Calculated properties

[r²SCAN] Au2Ta (No. 139): volume per atom = 17.4 A^3/atom
[r2SCAN, with a whole hole] O8TlV3 (No. 11), element: O, hole: whole: first inflection point of the O K-edge with a full core hole = 529.7 eV, position of the lowest-energy peak in the oxygen K-edge X-ray absorption spectrum calculated with a full 1s core hole = 530.3 eV, X-ray absorption cross section at the first maximum of the oxygen K edge in the full-core-hole approximation = 1.074 Mb, position of the most intense feature in the oxygen K-edge spectrum calculated with a full 1s hole = 530.3 eV